Calculations on Cs3K2O6Os in C2/m, No. 12 with r²SCAN yield a magnetisation of 0.050 T and a spin polarisation at Fermi level of 100 %.

Calculations on CoF6NiSr in P-31c, No. 163 with r2SCAN+U yield a magnetisation of 0.46 T.

Calculations on Ca6O8Pu in Fm-3m, No. 225 with r2SCAN+U yield a magnetisation of 0.21 T.

With r²SCAN, we obtain for EuPdZn in Pnma, No. 62 a magnetisation of 1.32 T and a spin polarisation at Fermi level of 42 %.

Calculations on EuS2Sn in P21/c, No. 14 with r2SCAN+rVV10 yield a magnetisation of 0.82 T.

With r2SCAN+U, we obtain for Cd2Fe3O8 in C2, No. 5 a magnetisation of 0.15 T.

Calculations on quadruple perovskite Cu3EuMn4O12 with r2SCAN+U yield a magnetisation of 0.22 T and a spin polarisation at Fermi level of -12 %.

Calculations on Sc3Rh2 in P4/mmm with r²SCAN yield a magnetisation of 0.14 T and a spin polarisation at Fermi level of 33 %.

Calculations on Cs2CeScSe4 in P-3m1 with r2SCAN+rVV10 yield a magnetisation of 0.046 T.

Calculations on Gd2Pd6Si in R-3m with r²SCAN yield a magnetisation of 1.05 T and a spin polarisation at Fermi level of 2 %.

Calculations on AmCaFeNaO6 in F-43m, No. 216 with r2SCAN+U yield a magnetisation of 0.73 T.

With r²SCAN, we obtain for Fe4NiPd3 in C2/m a magnetisation of 1.54 T and a spin polarisation at Fermi level of -59 %.